{"formula": "AlCu₂Sc₂", "sg": "P4/mbm", "case": "same cell size and shape as Sc₂Cu₂In", "xc": "DFT (PBEsol)", "reflectance at 589 nm [%]": 59.01, "refractive index at 589 nm": 2.555, "extinction coefficient at 589 nm": 3.506, "refractive index at 193 nm": 1.262, "extinction coefficient at 193 nm": 2.234}
{"formula": "MoTaTi₂S₈", "sg": "Pmm2", "xc": "rev-vdW-DF2", "reflectance at 589 nm [%]": 32.18, "refractive index at 589 nm": 3.355, "refractive index at 193 nm": 1.558, "extinction coefficient at 193 nm": 1.970}